[r2SCAN] La5Si3O13 (space group P6_3/m): bulk modulus = 126 GPa
[r2SCAN] Sc2AlSi (space group Amm2): bulk modulus = 89 GPa
[r2SCAN] Li3CoMn2O6 (space group C2): bulk modulus = 128 GPa
[r2SCAN] Sc3S2 (space group R-3m): bulk modulus = 88 GPa
[r2SCAN] Nb7B4C4 (space group Immm): bulk modulus = 293 GPa
[r2SCAN] KNa2BN2 (space group I4/mmm): bulk modulus = 48 GPa
[r2SCAN] MgNiIn (space group P6_3/mmc): bulk modulus = 88 GPa
[r2SCAN] Ti6PtAu (space group Pm-3): bulk modulus = 153 GPa
[r2SCAN+rVV10] InSnF3 (space group Cm): bulk modulus = 11 GPa
[r2SCAN] FeCoB (space group Ima2): bulk modulus = 259 GPa
[r2SCAN] Ca2GdO3 (space group P-3m1): bulk modulus = 129 GPa
[r2SCAN] Ni2CrSe4 (space group C2/m): bulk modulus = 73 GPa
[r2SCAN+rVV10] Ca2Ga3Ge (space group P3m1): bulk modulus = 56 GPa
[r2SCAN] Ac2TlGe2 (space group P4/mbm): bulk modulus = 56 GPa
[r2SCAN+rVV10] Ag2ZnGeTeS3 (space group Cm): bulk modulus = 62 GPa
[r2SCAN+rVV10] Ag2HgSnTeSe3 (space group Cm): bulk modulus = 39 GPa
[r2SCAN+rVV10] CsCeZnTe3 (space group Cmcm): bulk modulus = 21 GPa
[r2SCAN] spinel MgRh2O4 (space group Fd-3m): bulk modulus = 188 GPa
[r2SCAN] Ta3In (space group Fm-3m): bulk modulus = 180 GPa
[r2SCAN] YCu2O4 (space group C2/c): bulk modulus = 175 GPa
[r2SCAN+rVV10] AgCu3In4Se8 (space group P1): bulk modulus = 62 GPa
[r2SCAN] TcBe16Sn8Ge7As32 (space group P-4): bulk modulus = 72 GPa
[r2SCAN] GeMoO2 (space group P-1): bulk modulus = 116 GPa
[r2SCAN] Hf3TaAl2C2 (space group P3m1): bulk modulus = 159 GPa